Simulation summary

WO$_2$I$_2$ in Imm2, No. 44 was studied in DFT (r2SCAN), where its E$_{form}$ equals -1.35 eV/atom.
Heusler Co$_2$ZrSn in Fm$\bar{3}$m, No. 225 was studied in DFT (r2SCAN), where its E$_{form}$ equals -0.40 eV/atom.
Within DFT (r2SCAN), ThCr2Si2-type SrCo$_2$Si$_2$ in I4/mmm, No. 139 is found to have an E$_{form}$ of -0.46 eV/atom.
TlScF6 in R-3 was studied in optB86b-vdW, where its E$_{form}$ equals -2.95 eV/atom.
Within DFT (r2SCAN), Ag$_3$RhBr$_6$ in P2$_1$/c, No. 14 is found to have an E$_{form}$ of -0.47 eV/atom.
Within DFT (r2SCAN), Gd5Ru2P5 in I4/mmm is found to have an E$_{form}$ of -1.44 eV/atom.
Within r2SCAN+rVV10, NaMgGeSe$_3$ in P$\bar{3}$1m, No. 162 is found to have an E$_{form}$ of -1.02 eV/atom.
vacancy-ordered double perovskite Cs$_2$ZrI$_6$ was studied in r2SCAN+rVV10, where its E$_{form}$ equals -1.47 eV/atom.
LaCuC in P4$_2$/mmc, No. 131 was studied in DFT (r2SCAN), where its E$_{form}$ equals -0.12 eV/atom.
Within DFT (r2SCAN), ThGe(PO$_4$)$_2$ in Pc, No. 7 (non-spin-polarized) is found to have an E$_{form}$ of -2.66 eV/atom.
Within DFT (r2SCAN), Bi$_2$CdO$_6$ in P$\bar{3}$1m, No. 162 is found to have an E$_{form}$ of -0.96 eV/atom.
Hf$_2$Cu$_2$In in P4/mbm, No. 127 was studied in DFT (r2SCAN), where its E$_{form}$ equals -0.27 eV/atom.